{"compound": "Ti2GaC MAX phase", "space_group": "P63/mmc, No. 194", "method": "r²SCAN", "highest Γ-point phonon frequency without LO–TO splitting [1/cm]": 647}